Computed values

When Be3N2 (R-3m) is calculated with r2SCAN meta-GGA, the shear modulus is 52 GPa and the E-modulus is 142 GPa.
We ran the RPA on formation and cohesion (on r2SCAN's orbitals) on orthorhombic B₂As (Fddd) and found that its RPA cohesive energy is 4.82 eV atom⁻¹ and its ΔE_f^RPA is -0.15 eV atom⁻¹.